Simulation summary

Within DFT-r2SCAN, intermetallic BaPt2Li4 (I4/mmm, tetragonal) is found to have a mean atomic volume of 17.5 A^3/atom.